Computed values

r²SCAN+rVV10 predicts that Al2O3–La2O3–Y2O3–HfO2 glass (38 mol% Al2O3, 27.8 mol% La2O3, 19.4 mol% Y2O3, 14.8 mol% HfO2) (remark: a learned potential made the glass) has an ε∞ of 3.62 and a static relative permittivity of 18.1.